Simulation summary

HCl adsorbed on α-cristobalite SiO2(101) with 4.9 NH2 per nm², coverage 0.61 per nm², intact by RPA+rSE@PBEsol//r²SCAN+rVV10 (remark: not checked against measurements; the surface is metastable, as it has a lower form; at best metastable, as a reacted form is lower in r2SCAN+rVV10) => adsorption energy (negative if bound) -0.40 eV